Calculated properties

## Sc₃NiAg (Fmmm, No. 69)
r²SCAN results
atomic volume: 20 Å³ per atom

## ZrPd2Ag (Pmmn)
r²SCAN results
Vzz at the Zr nucleus: 4.53 ×10²¹ V/m²
EFG asymmetry parameter η at the Zr site: 0.05
Zr quadrupolar coupling magnitude: 19.3 MHz
highest zero-field quadrupole resonance frequency of the Zr nuclei: 5.79 MHz
Vzz at the Pd nucleus: -1.84 ×10²¹ V/m²
EFG asymmetry parameter η at the Pd site: 0.24

## Cs2SrInSb2 (Ibam)
r²SCAN+rVV10 results
Vzz at the Sb nucleus: -22.4 ×10²¹ V/m²
EFG asymmetry parameter η at the Sb site: 0.89
Sb quadrupolar coupling magnitude: 294 MHz
highest zero-field quadrupole resonance frequency of the Sb nuclei: 79.3 MHz

## Ta3Mo2Rh (Cmmm)
r²SCAN results
average Bader charge of Ta: 0.83 e
average Bader charge of Mo: -0.56 e
average Bader charge of Rh: -1.38 e